Compound, Space group, Functional, Remark, Energy of mixing from RbCsAu4P2 and RbCsAu4As2 in the I-4m2 structure [meV/atom]
orthorhombic RbCsAu4AsP, "F222, #22", PET-OMAD-S (machine-learned potential), doubtful: it relaxed to a cell whose proportions differ from the given one's by over 8%, 2.481